Calculated properties

## CdRu/ZrO2 interface
r2SCAN results
remark: a learned potential made the glass
metal work function after separation from the dielectric: 3.876 eV
unrelaxed work of separation: 0.541 J m⁻²